Calculated properties

At the HSE06 level, monoclinic Rb4In4Po3Te (Cm, monoclinic) (remark: doubtful: it includes the strain energy of another functional's geometry) shows a RbInPo–RbInTe mixing energy (Cmcm endmembers as reference) of 1.198 meV per atom.